At the r²SCAN level, Sr6Sn5N2 (Pmmn) shows a mean Bader charge (Sr) of 1.38 e, a mean Bader charge (Sn) of -0.92 e and a mean Bader charge (N) of -1.83 e.
According to r2SCAN+rVV10, PbSbF7 (P-1) has a mean Bader charge (Pb) of 1.67 e, a mean Bader charge (Sb) of 3.41 e and a mean Bader charge (F) of -0.73 e.
At the r2SCAN+rVV10 level, C18H18O2 (P-1) shows a mean Bader charge (C) of 0.06 e, a mean Bader charge (H) of 0.08 e and a mean Bader charge (O) of -1.25 e.
According to r²SCAN, GaSn6Sr2 (Amm2) has a mean Bader charge (Sr) of 1.35 e, a mean Bader charge (Ga) of -0.25 e and a mean Bader charge (Sn) of -0.41 e.
At the r²SCAN level, Rh7Sb6Tb4 (Im-3m) shows a mean Bader charge (Tb) of 1.63 e, a mean Bader charge (Rh) of -0.74 e and a mean Bader charge (Sb) of -0.22 e.
At the r²SCAN level, Pd12GaBi3 (P4/mmm) shows a mean Bader charge (Pd) of -0.22 e, a mean Bader charge (Ga) of 0.66 e and a mean Bader charge (Bi) of 0.68 e.
According to r²SCAN, Al2LaO7Sr2 (I4/mmm) has a mean Bader charge (Sr) of 1.58 e, a mean Bader charge (La) of 2.16 e, a mean Bader charge (Al) of 2.59 e and a mean Bader charge (O) of -1.50 e.
At the r2SCAN+rVV10 level, C10H8CdN2O4S (P-42_1m) shows a mean Bader charge (N) of -1.31 e, a mean Bader charge (H) of 0.10 e, a mean Bader charge (Cd) of 1.41 e, a mean Bader charge (C) of 0.20 e, a mean Bader charge (O) of -1.42 e and a mean Bader charge (S) of 4.08 e.
At the r²SCAN level, TiCrMn (Imma) shows a mean Bader charge (Ti) of 1.28 e, a mean Bader charge (Cr) of -0.46 e and a mean Bader charge (Mn) of -0.81 e.
At the r2SCAN+rVV10 level, LiScSeTe (P3m1) shows a mean Bader charge (Li) of 0.88 e, a mean Bader charge (Sc) of 1.78 e, a mean Bader charge (Te) of -1.35 e and a mean Bader charge (Se) of -1.31 e.
According to r²SCAN, CoHfLa2 (Pnma) has a mean Bader charge (La) of 0.80 e, a mean Bader charge (Hf) of 0.17 e and a mean Bader charge (Co) of -1.78 e.
According to r²SCAN, Y2MnCo2 (Immm) has a mean Bader charge (Y) of 1.48 e, a mean Bader charge (Mn) of -0.27 e and a mean Bader charge (Co) of -1.34 e.